- Rb6OBr4 in R-3c, at 300 K: r²SCAN+rVV10 lattice thermal conductivity 0.40 W/(m K), isotopically pure lattice thermal conductivity 0.40 W/(m K), lattice thermal conductivity in 100 nm grains 0.37 W/(m K), lattice thermal diffusivity 0.35 mm²/s, isochoric heat capacity 1.13 MJ/(m³ K), heat capacity weighted anharmonic linewidth percent of frequency 5.4
- ordered LaIn₀.₅Ga₀.₅O₃ in No. 14, at 600 K: r2SCAN lattice thermal conductivity (a) 2.5 W/(m K), lattice thermal conductivity (b) 2.1 W/(m K), lattice thermal conductivity (c) 2.5 W/(m K)